DFT results

monoclinic InAl3As3Sb (Cm) by HSE -> energy of formation -0.47 eV/atom